With rVV10, we obtain for CrSeI (space group Pmmn) a formation energy from the elements of -0.60 eV/atom. Calculations on RhPdGa (space group I4mm) with PET-OMAD-S (machine-learned potential) yield a formation energy from the elements of -0.47 eV/atom. With HSE, we obtain for Co7Cu3 (space group P3m1) (remark: doubtful: the cell isn't fully relaxed) a formation energy from the elements of -0.02 eV/atom. Calculations on Ag2Cu3AuI8 (space group C2) with HSE (remark: doubtful: it includes the strain energy of another functional's geometry) yield a formation energy from the elements of -0.32 eV/atom. With PET-OMat-S (machine-learned potential), we obtain for WCrB2 (space group I41md) a formation energy from the elements of -0.42 eV/atom. With SevenNet-0 (machine-learned potential), we obtain for BaSrSnO4 (space group Cmcm) a formation energy from the elements of -2.39 eV/atom. Calculations on Sc3Hf5N8 (space group R-3m) with r²SCAN yield a formation energy from the elements of -2.14 eV/atom. Calculations on PtCd2Ag2 (space group Cm) with r²SCAN yield a formation energy from the elements of -0.16 eV/atom. Calculations on Ca2AuGa (space group Amm2) with PBEsol+D3 (remark: doubtful: it includes the strain energy of another functional's geometry) yield a formation energy from the elements of -0.61 eV/atom. With rVV10, we obtain for ordered MoSe1.6Te0.4 (space group Cm) a formation energy from the elements of -0.50 eV/atom. Calculations on MoNiP (space group P-62m) with HSE yield a formation energy from the elements of -0.61 eV/atom. With SevenNet-l3i5+D3(BJ) (machine-learned potential), we obtain for TiSi4C5 (space group Cm) a formation energy from the elements of -0.25 eV/atom.